Task: estimate the r²SCAN+rVV10 result for tetragonal (P42/nmc) ZrO2 with Ge on 12.5% of the cation sites (stress-free, one quasi-random Zr28Ge4O64 cell) (remark: the tetragonal cell is distorted, and is tetragonal only on average).
Answer: Ge effective coordination number 4.8, mean bond distance of Ge to its bonded neighbours 1.850 Å, Zr effective coordination number 6.4, mean bond distance of Zr to its bonded neighbours 2.135 Å, O effective coordination number 2.9 and mean bond distance of O to its bonded neighbours 2.078 Å

Q: What does r²SCAN+rVV10 give for (La, Ge)-codoped Hf0.5Zr0.5O2 in the antipolar Pbca structure (12.5% and 6.25% cation substitution, respectively, with compensating vacancies at 3.12% of O sites) (fully relaxed, single Hf13Zr13La4Ge2O62 SQS)?
A: The Ge effective coordination number is 4.6, the mean bond distance of Ge to its bonded neighbours is 1.849 Å, the O effective coordination number is 3.1 and the mean bond distance of O to its bonded neighbours is 2.116 Å.